{"formula": "SiC", "sg": "P63mc", "case": "Si on C's site at the C core of the basal 90° Shockley partial, 4H polytype, Burgers vector 1/3⟨1-100⟩, line along ⟨11-20⟩, glide plane (0001), core structure: glide set, with the single-period reconstruction, one defect per 12.3 Å of line", "xc": "r²SCAN", "remark": "not checked against measurements", "charge transition level ε(+1/0) at the dislocation core, relative to the bulk VBM [eV]": 0.58, "charge transition level ε(0/-1) at the dislocation core, relative to the bulk VBM [eV]": 1.56, "charge transition level ε(-1/-2) at the dislocation core, relative to the bulk VBM [eV]": 2.02, "+1/0 charge-state transition energy in the bulk crystal, away from the dislocation, referenced to the bulk valence band edge [eV]": 0.07}
{"formula": "Si (silicon)", "case": "substitutional zinc atom neighboring a substitutional zinc atom, net spin 2 μB at charge 0 and 1 μB at charge -1", "xc": "DD-r2SCAN + one-dimensional multiphonon theory with HSE06 coupling", "remark": "the spin is unsure; from an extrapolated curve; other routes probably dominate; such values missed their lab check badly, and real capture can be far faster", "direct non-radiative multiphonon capture cross-section for holes at 300 K, defect initially in charge state -1 [cm²]": 6.4e-17}